Calculated properties

P41212 SiO2(101) on monolayer WS2 was studied in r²SCAN+rVV10 (remark: this method missed its lab check), where its film's static dielectric constant along the surface normal equals 4.14.